Calculations on Na3UV2S6 in C2/m, #12 with r2SCAN meta-GGA yield a net moment of 0.58 μB per atom. Calculations on La2NiTiS5 in Cmc2_1, #36 with r2SCAN meta-GGA yield a net moment of 0.00 μB per atom.